Simulation summary

According to rev-vdW-DF2, PH* → H* + P* on Co/Si-terminated CoSi₂(110) has a phosphorus-hydrogen distance in the activated complex (bond being broken) of 2.18 Å, a magnitude of the imaginary vibrational wavenumber at the saddle point, slab kept rigid of 439 cm^-1, a net Bader charge of the adsorbate at the transition state of -0.56 e and a ZPE(TS) − ZPE(reactant state) of -0.07 eV.